BaAgAuS2 (space group Cmme) / r2SCAN+SOC / electron band mass 0.50 m₀
ordered NaIn0.5Al0.5Se1.5S0.5 (space group P1, no. 1) / GGA-PBEsol / electron band mass 0.24 m₀
SnIrZrLi (space group F-43m, no. 216) / GGA-PBEsol / electron band mass 0.53 m₀
Mg4Te7O (space group R3, no. 146) / DFT-LDA (remark: doubtful: the gap is so narrow that the bands may be inverted) / electron band mass 0.48 m₀
ordered Hg0.2Cd0.8Se0.4Te0.6 (space group R3m, no. 160) / HISS / electron band mass 0.10 m₀
WScBaNaO6 (space group F-43m, no. 216) / MS1 (remark: doubtful) / electron band mass 0.66 m₀
YLiBr4 (space group C2/m, no. 12) / rVV10 (remark: doubtful) / electron band mass 0.98 m₀
ordered Hf0.5Zr0.5CoAs (space group P-4m2, no. 115) / r²SCAN (remark: doubtful) / electron band mass 1.33 m₀
Li2CaSi (space group F-43m) / WC (remark: doubtful: the gap is so narrow that the bands may be inverted) / electron band mass 0.35 m₀
SnMgTe2 (space group P3m1, no. 156) / BEEF-vdW (remark: doubtful) / electron band mass 0.36 m₀
NaCl-type sodium bromide, [110] axis strained uniaxially by +1% / rSCAN / electron band mass 0.32 m₀
SrYLiSe3 (space group Cmcm) / GGA-PBEsol / electron band mass 0.46 m₀